First-principles data

## Al vacancy near the interface of SiO₂ on the polar faces of Al₀.₂₅Ga₀.₇₅N, 1.4 Å into the Al₀.₂₅Ga₀.₇₅N from interface 2 (N-face (0001̄) Al₀.₂₅Ga₀.₇₅N against SiO₂), site bonded to 4 N
TASK results
remark: one site in one model; shallow levels aren't counted; the defect moves or rebonds away from this site; includes a wider rearrangement of the stack
stable charge with the Fermi level at the VBM of Al0.25Ga0.75N: 2 e
stable charge with the Fermi level at the CBM of Al0.25Ga0.75N: -3 e

## an Al dangling bond (backed by three N) with Si in place of the Al near the interface of Si3N4 on the polar faces of Al0.25Ga0.75N, 0.7 Å into the Al0.25Ga0.75N from interface 1, the metal face, (0001), of Al0.25Ga0.75N against Si3N4
HISS results
remark: one site in one model; shallow levels aren't counted; the defect moves or rebonds away from this site
stable charge with the Fermi level at the VBM of Al0.25Ga0.75N: 2 e
stable charge with the Fermi level at the CBM of Al0.25Ga0.75N: 0.00 e

## O vacancy with 2 N in place of 2 O beside it near the interface of Al2O3 on Al0.25Ga0.75N(0001), a-Al₂O₃/Al₀.₂₅Ga₀.₇₅N(0001) Ga-face, interface 1, 0.8 Å into the a-Al₂O₃
r2SCAN results
remark: one site in one model; shallow levels aren't counted
stable charge with the Fermi level at the VBM of Al0.25Ga0.75N: 1 e
stable charge with the Fermi level at the CBM of Al0.25Ga0.75N: 0.00 e